GaN, Pt_Ga defect, charge 0, spin 3/2, about C3v symmetry, nucleus: Ga with 4 N at 1.94 to 1.95 Å, 3.22 Å from the atom with the most spin, mean of 3 alike; hybrid DFT (HSE06); ⁶⁹Ga quadrupole coupling constant: 4.57 MHz; EFG asymmetry parameter η: 0.14; net unpaired spin inside the atomic Voronoi polyhedron: 0.006 electrons; integrated d spin density inside the atomic PAW sphere: 0.005 electrons